Computed values

## tetragonal Sc4Ru3Co (I4/mmm)
r²SCAN results
computed E_gap: 0.0 eV

## Sc3Pt2Cu3 (P-62m)
OFR2 results
computed E_gap: 0.0 eV

## NaCl-type AmP (001), 11.2-Å-thick slab
PBEsol results
computed E_gap: 0.0 eV

## triclinic V2Se3 (100) (P-1), 12.3-Å-thick slab
PBEsol results
remark: not the ground state; doubtful
computed E_gap: 0.0 eV

## tetragonal Pd5Cu4 (101) (I4/mmm), 6.7-Å-thick slab
r²SCAN results
computed E_gap: 0.0 eV

## monoclinic Hf3WC4 (C2/m)
HISS+SOC results
computed E_gap: 0.0 eV

## orthorhombic RuPtNi3Al3 (Amm2)
HSE06 results
computed E_gap: 0.0 eV

## Ti2TaBi, (110)-oriented film, approx. thickness 12 Å, Sb instead of the outermost Bi
HSE06 results
computed E_gap: 0.0 eV

## tetragonal LaCu2P2 (P4/nmm)
HSE06 results
computed E_gap: 0.0 eV

## hexagonal NaBeP (11-20) (P6_3/mmc), 9.2-Å-thick slab
r²SCAN+D4 results
computed E_gap: 2.1 eV

## tetragonal InAl4PSb4 (100) (I-4), 19.2-Å-thick slab
HSE12 results
computed E_gap: 1.3 eV

## rhombohedral Ti2Cr2CN3 (11-20) (R-3m), 5.9-Å-thick slab
PBEsol+DMFT results
computed E_gap: 0.0 eV

## orthorhombic WNiSi (001) (Pnma), 3.5-Å-thick slab
HISS results
computed E_gap: 0.0 eV

## monoclinic HfPt2Se3Te3 (Cm), nanosheet, thickness 1 layer
EV93 results
computed E_gap: 0.3 eV

## LaPdSi (P63/mmc), (11-20) surface, 8.4 Å film
HSE12s results
computed E_gap: 0.0 eV

## YScSb2 (P-3m1), (11-20) surface, 12.6 Å film
HSEsol results
computed E_gap: 0.0 eV